Crystal, Space group, Case, Method, Remark, Result
Ca2LaCu, P4mm, "neutral Cu antisite on the La site, 32-atom host supercell, chemical potentials taken from the elemental phases", LDA, doubtful: it includes the strain energy of another functional's geometry, defect formation energy 1.10 eV
Zn3CdTa2N6, C2, -, PBEsol, -, mass density 8.778 g/cc; average nearest-neighbor distance ⟨d_NN⟩ 1.993 Å; cell length a 5.171 Å; b-axis length 10.65 Å; lattice constant c 5.213 Å; conventional-cell β 95.99 degrees
Mo4GaTe4S4, I-4m2, "Cl dopant on a S site, sublattice concentration 1/8", PBEsol, -, cell length a 7.437 Å; lattice constant c 10.52 Å; mean distance between the dopant and its 3 nearest neighbours 2.382 Å; relative change in volume per atom -0.125 %
VMnIr2, P4/mmm, "neutral Ir vacancy, 32-atom cell, from the pure elements", SevenNet-l3i5 (machine-learned potential), -, defect formation energy 2.53 eV